When CuNiSb in F-43m is calculated with DFT-HSE06, the volume per atom is 16.1 A^3/atom.